Computed values

[HSE06 on r2SCAN geometries] amorphous In-Ga oxide (In:Ga = 3:1), In atom (bonded to 5 O; to 6 O without the defect; 2.97 Å from the defect) at an O vacancy (charge +2; the missing O was bonded to 4 In; nearest metals In at 2.0 Å, In at 2.2 Å, In at 2.3 Å, In at 3.0 Å and Ga at 3.2 Å) (remark: such values missed their lab check, which had only other elements; a learned potential made the glass): quadrupole coupling C_Q of ¹¹⁵In = 342 MHz
[scalar-relativistic MP2] an isolated pair of neutral Ni and W atoms, lowest electronic state found, head-on collision, by centre-of-mass energy (remark: not checked against measurements; lacks spin-orbit coupling, which matters here; less sure, as one determinant describes the pair poorly): distance of closest approach (at 100 eV) = 1.053 Å